First-principles data

formula  system  method  remark  result
a-Al2O3 slab with 7.2 surface OH per nm²  WF6 adsorbed on a full inhibitor layer of bis(dimethylamino)dimethylsilane (bound by SiMe2(NMe2)2 + H* → SiC4H12N* + C2H7N; 1.8 per nm²), 1.11 nm² periodic slab model  r2SCAN+rVV10  one patch of a glass that a learned potential made; the slab has a lower form  shortest distance from the molecule's F to the surface's H 2.47 Å; height of the precursor's W above the undisturbed layer's top heavy atom 1.2 Å; net Bader charge of the adsorbed molecule -0.08 e
amorphous-phase Ga2O3  O atom (bonded to 4 Ga; 3.29 Å from the defect) at an O vacancy holding one H (charge -1; as H on metal; the missing O was bonded to 3 Ga; nearest metals Ga at 1.8 Å, Ga at 1.9 Å, Ga at 2.4 Å, Ga at 3.3 Å and Ga at 3.6 Å)  HSE06 on r2SCAN geometries  such values missed their lab check; a learned potential made the glass; metals trap two of the electrons, and in HSE06 such forms are almost never as stable as charge +1; the sign means little, as η is near 1  quadrupole coupling C_Q of ¹⁷O 2.88 MHz
silicon  Re interstitial, spin magnetic moments of 1 and 2 μB in charge states 0 and -1, respectively  r2SCAN + one-dimensional multiphonon theory with HSE06 coupling  the spin is unsure; such values missed their lab check badly, and real capture can be far faster  direct multiphonon capture cross-section at 300 K (electron capture at charge 0) 3.3e-16 cm²
HF-exposed hydroxylated wurtzite ZnO(0001) surface (initially 5.6 bridging OH per nm², 0.9 HF per nm² adsorbed)  in-plane supercell area: 1.08 nm2  r2SCAN+rVV10  a rebuilt layer, which a real surface needn't reach; the polar slab has an unscreened field  highest occupied level of the slab (relative to vacuum) -5.22 eV; lowest unoccupied level of the slab (relative to vacuum) -3.58 eV
amorphous InGaZnO4 with a low mass density of 5.24 g cm⁻³  Ga atom (bonded to 4 O; 2.05 Å from the defect) at an O vacancy (charge +2; the missing O was bonded to 1 Ga and 3 Zn; nearest metals Zn at 1.8 Å, Ga at 2.0 Å, Zn at 2.8 Å, Zn at 2.8 Å and In at 3.5 Å)  r2SCAN  not checked against measurements; a learned potential made the glass; includes a lasting rearrangement of the glass; without the cell's charged background, about 0.2 eV higher per unit of positive charge; with the core hole its sign may differ  initial-state Ga 1s binding-energy shift (relative to its element's mean in the defect-free film) 0.21 eV; initial-state Ga 1s binding-energy shift (relative to the same atom without the defect) -0.06 eV
the gas-phase dissociative ionization e⁻ + SnMeI2 → SnI2 + CH3⁺ + 2 e⁻  -  CCSD(T)//ωB97X-D3(BJ)  not checked against measurements  thermochemical threshold energy at 0 K 10.88 eV
gas-phase reaction Ag(NH2) → Ag + NH2  -  ωB97M(2)//PBE0-D3(BJ)  not checked against measurements  bond dissociation enthalpy at 298 K 185.3 kJ/mol
otherwise clean GaAs(110)  reaction AsH2* → AsH* + H* (decomposition of an adsorbed fragment; the group's H moves to a surface As atom that is three or more bonds from its site, and its As atom bonds to a surface As atom that is three or more bonds from its site) at two bonded surface atoms (Ga-AsH2 and As-H), 1.35 nm² cell  transition-state theory on r2SCAN+rVV10  this method missed its lab check on barriers; a lower path may exist  log10 of the rate constant of crossing the barrier in s⁻¹ (400 °C) 0.3; log10 of the rate constant of crossing the barrier in s⁻¹ (550 °C) 2.6; log10 of the rate constant of crossing the barrier in s⁻¹ (700 °C) 4.1